First-principles data

Crystal  Space group  Theory  Result
SrVO3  I4/mcm  r2SCAN+U  elastic constant (C11) 332 GPa; elastic constant (C12) 118 GPa; elastic constant (C13) 115 GPa; elastic constant (C33) 239 GPa; elastic constant (C44) 95.6 GPa; elastic constant (C66) 107 GPa
Pd3PtAu6  P2_1/m  r²SCAN  volume 16.4 Å³ per atom
BaCuAgSb2  P4/nmm  r2SCAN+rVV10  states at the Fermi level per eV per atom of its element (Ba 5d) 0.19; states at the Fermi level per eV per atom of its element (Cu 3d) 0.17; states at the Fermi level per eV per atom of its element (Ag 4d) 0.097; states at the Fermi level per eV per atom of its element (Sb 5s) 0.030; states at the Fermi level per eV per atom of its element (Sb 5p) 0.55
La6ScGe2S14  P3  r²SCAN  mean Bader charge (La) 1.94 e; mean Bader charge (Sc) 1.80 e; mean Bader charge (Ge) 1.35 e; mean Bader charge (S) -1.15 e
ZrRhGa  P-62m  r²SCAN  electrons per atom (filled shells, Zr 4d) 2.9; band centre from the Fermi level (filled shells, Zr 4d) -2.52 eV; electrons per atom (filled shells, Rh 4d) 8.3; band centre from the Fermi level (filled shells, Rh 4d) -2.97 eV; electrons per atom (filled shells, Ga 4s) 1.1; band centre from the Fermi level (filled shells, Ga 4s) -6.94 eV
Cu3Mo2O9  P-1  r²SCAN  gap slope with pressure -4.1 meV/GPa; theoretical gap slope with log volume 0.15 eV; theoretical least direct gap slope with log volume -0.14 eV; log moment slope with log volume 0.01; hydrostatic bulk modulus 37.4 GPa
LaMoN3  C2/c  r2SCAN shifted to the HSE06 gap  refractive index at 589 nm (at 30° from a) 2.76; refractive index at 589 nm (along b) 2.84; refractive index at 589 nm (at 48° from c) 3.07
Tl2CaPaS4  P2/m  r2SCAN+rVV10  sizes of spin moments (with spin-orbit coupling, Pa) 0.68 μB